DFT results

H₃PO₄ attack on a Sc(OH)₂(H₂O)-NHSc(OH)₂(H₂O) cluster representing ScN with Sc–N bond rupture in aqueous medium, pathway with the entering group first bound to the metal, at 1 M etchant with 3 more explicit waters
functional: ωB97M-V/SMD//B3LYP-D4
remark: this method missed its lab check; includes the metal's uptake of water; the metal may hold too few waters; forms with a further bridge, which can be much lower, were left out
electronic energy of the intermediate relative to the separated reactants (with the bond whole and a new group other than water on the metal): -252.2 kJ/mol
electronic energy of the second transition state relative to the separated reactants (Sc-N breaks and H transfer): -186.2 kJ/mol